Computed values

[HSE06] monoclinic hafnium(IV) oxide [P2_1/c, #14], gold atom occupying a hafnium lattice site, charge +2, spin 1/2, about C1 symmetry, nucleus: Hf with 7 O at 2.02 to 2.24 Å, 2.15 Å from the atom with the most spin (remark: the isotropic part lacks core polarization): ¹⁷⁷Hf Fermi contact hyperfine interaction = -18.2 MHz, ¹⁷⁷Hf anisotropic hyperfine parameter b (A∥ = a + 2b) = -0.64 MHz